Mg on Hf's site in a stack of monoclinic HfO2(010) between TiN(001) electrodes with 7.5 more O per nm², interface 1, m-HfO2 side, 3.1 Å from the electrode's surface plane, site bonded to 7 O, 9.4×10¹³ /cm² | LAK (remark: one site in one model) | number of Bader electrons that the electrode gains from the defect: -0.69 | Bader charge of the Mg atom: 1.77 e